DFT results

## Ru [Fm-3m], S on Ru's site at the intrinsic stacking fault on (111), relative to its site in the bulk
r²SCAN (VASP) results
remark: not checked against measurements; the reference site may not be converged; a lower structure may be missing
site energy (1.1 Å from the fault's middle, in hexagonal stacking): 0.535 eV
site energy (3.2 Å from the fault's middle, in cubic stacking): 0.181 eV
site energy (5.4 Å from the fault's middle, in cubic stacking): 0.003 eV
site energy (9.8 Å from the fault's middle, in cubic stacking): -0.036 eV

## amorphous In-Ga-Zn-O (In:Ga:Zn = 5:1:3), O atom (bonded to 2 In and 2 Zn; 3.37 Å from the defect) at an O vacancy holding one H (charge -1; as H on metal; the missing O was bonded to 1 In, 1 Ga and 1 Zn; nearest metals Zn at 1.5 Å, In at 2.1 Å, Ga at 2.5 Å, Zn at 3.3 Å and Zn at 3.4 Å)
r2SCAN meta-GGA results
remark: not checked against measurements; a learned potential made the glass; it may ionize in a larger cell; metals trap two of the electrons, and in HSE06 such forms are almost never as stable as charge +1; without the cell's charged background, about 0.2 eV higher per unit of positive charge; with the core hole its sign may differ
initial-state O 1s binding-energy shift (relative to its element's mean in the defect-free film): -0.38 eV
initial-state O 1s binding-energy shift (relative to the same atom without the defect): -0.60 eV

## wurtzite zinc monoxide [P63mc], zinc-site vacancy complexed with aluminum at the zinc position, charge -1, C1 symmetry, local vibrational mode: the 2nd highest of 7 found about its light atoms, mainly a stretch of O-Al
r2SCAN meta-GGA results
remark: the defect has a further local mode, which wasn't calculated
share of the mode's kinetic energy (on an O 1.79 Å from the defect's Al): 0.43
share of the mode's kinetic energy (on the defect's Al): 0.36
share of the mode's kinetic energy (on an O 1.80 Å from the defect's Al, the higher in share of 2 such): 0.07
share of the mode's kinetic energy (on an O 1.80 Å from the defect's Al, the lower in share of 2 such): 0.04
angle of the motion from the c axis (for the defect's Al): 57 degrees

## non-crystalline In-Zn oxide of metal composition In:Zn = 1:2, O atom (bonded to 3 In and 1 Zn; 4.00 Å from the defect) at an O vacancy holding two H (charge +2; as one H on metal and a hydroxyl; the missing O was bonded to 1 In and 3 Zn; nearest metals Zn at 1.9 Å, Zn at 2.0 Å, In at 2.2 Å, Zn at 2.2 Å and Zn at 2.8 Å)
r2SCAN meta-GGA results
remark: such values missed their lab check; a learned potential made the glass
quadrupole coupling C_Q of ¹⁷O: 2.87 MHz
field-gradient asymmetry η: 0.41